Computed values

- CdSn$_3$SSe$_3$ (space group R3m, rhombohedral): MS1 (remark: doubtful: the gap is so narrow that the bands may be inverted) hole conductivity effective mass (directional harmonic mean) 0.299 m_0
- Li$_3$Tl$_2$I$_5$ (space group C2/m, monoclinic): r²SCAN hole conductivity effective mass (directional harmonic mean) 0.668 m_0, highest zone-center phonon frequency of the computed cell 308.7 cm-1